Computed values

[HSE] monoclinic Rb2P2MnS6 in P2_1/c, (010) surface plane, slab thickness = 12.2 Å: surface energy = 0.12 J/m2
[GGA-PBEsol] Ti3Se4 in C2/m, (110) surface, 13.3 Å film: work function = 4.48 eV